[r²SCAN+rVV10] Y3Sb2Te (space group Immm): magnetization M = 0.0 Bohr magnetons per atom